DFT results

Q: What does GGA-PBEsol give for tetragonal ordered Ge0.5Sn0.5OBr (P4mm, #99)?
A: The calculated Eg is 0.0 eV.

Q: What does GGA-PBEsol give for monoclinic Y3Pd2Hg4 (C2/m, #12)?
A: The volume is 22 Å^3/atom.